Simulation summary

At the r²SCAN level, tetragonal Y₅Mg₄Al in P4/mmm, no. 123 shows an unscreened free-carrier plasma energy ħω_p of 2.77 eV, a lowest of the three principal unscreened plasma energies of 2.37 eV, an energy of the lowest plasmon mode of 11.91 eV, a plasmonic FOM (−Re ε/Im ε) at 633 nm of 0.12, a solar-weighted absorptance of an optically thick sample of 44 % and a VLT (10 nm film) of 27 %. According to r2SCAN+rVV10, La3BiPN in P21/m has an interband contribution to ε_2 at 0.5 eV of 3.1, an interband contribution to ε_2 at 0.75 eV of 2.7, an interband contribution to ε_2 at 1 eV of 3.3, an interband contribution to ε_2 at 1.25 eV of 4.0, an interband contribution to ε_2 at 1.5 eV of 6.4 and an interband contribution to ε_2 at 2 eV of 8.1. At the r²SCAN level, orthorhombic Lu₇YO₁₂ in I2₁2₁2₁, no. 24 shows a cell volume per atom of 14.0 Å³ per atom. According to r²SCAN, Y3Mg3Rh2Al in P-62m has a real part of the dielectric function at 633 nm of -5.4 and an Im(ε) at 633 nm of 20. According to r²SCAN, triclinic Sc₅MgZr₂ in P-1, no. 2 has a main component V_zz of the EFG tensor at Mg of 1.32 ×10²¹ V/m², a η of the EFG at Mg of 0.39, an absolute value of the nuclear quadrupole coupling constant of magnesium of 6.34 MHz and a highest NQR transition frequency for Mg of 1.85 MHz. According to r²SCAN, La5Zn2Sn5 in C2/m has a ρ × λ (worst axis) of 47.3 ×10⁻¹⁶ Ω m². According to r²SCAN, monoclinic Cm₂O₂(SO₄) in C2/c, no. 15 has a cell volume per atom of 12.8 Å³ per atom. According to r²SCAN, monoclinic Sr₂CePuN₄ in P2/m, no. 10 has a hole effective mass along a of 0.88 m_0 and a hole effective mass along the b axis of 1.2 m_0. At the r²SCAN level, Sr2Zn4InGe3 in P-4m2 shows a mean imaginary dielectric constant ε₂ due to interband transitions at wavelengths of 800 to 2500 nm of 17. At the r2SCAN with spin–orbit coupling level, tetragonal VPd₅Zn in P4/mmm, no. 123 shows an anisotropy constant K of 0.072 MJ/m³ and a magnetocrystalline anisotropy energy of 0.048 meV per magnetic atom. At the r²SCAN level, tetragonal Ta₃Nb₄Rh in P4/mmm, no. 123 shows an interband contribution to ε_2 at 3 eV of 16 and an interband contribution to ε_2 at 5 eV of 15. At the r2SCAN+rVV10 level, C12H14Br2I4N2Pb in P21/c shows a pressure coefficient of the band gap dE_g/dP of -42.7 meV/GPa, a calculated volume deformation potential of the band gap a_V of 0.49 eV, a calculated derivative of the smallest direct gap with respect to ln V of 0.48 eV and a bulk modulus under hydrostatic loading of 11.5 GPa. According to r²SCAN, orthorhombic TaRuRhPd in Pmmm, no. 47 has a perceptual lightness L* of 84, a color coordinate a* of -1, a CIELAB yellow-blue coordinate b* of 1 and a CIELAB chroma C* of 2. At the r2SCAN+U level, monoclinic BaSrCoO₄ in P2₁/m, no. 11 shows an electron DOS mass m_de of 23 m_0, an effective DOS N_c (T = 300 K) of 2.8e+21 per cm³, an energy of the next same-spin conduction band above the lowest conduction band of 0.00 eV, an effective mass of a hole (m*_h) of 31 m_0, a m_h* (DOS) of 20 m_0 and an effective density of states in the valence band at 300 K of 2.2e+21 per cm³. According to r²SCAN, rhombohedral FrPaCl₆ in R-3m, no. 166 has a r²SCAN energy gap without spin-orbit interaction of 2.86 eV. At the r²SCAN level, monoclinic Y₃ScP₄ in P2/c, no. 13 shows a reflectivity at 450 nm of 36 %, a reflectivity at 550 nm of 37 %, a reflectivity at 633 nm of 38 % and a reflectivity at 650 nm of 38 %.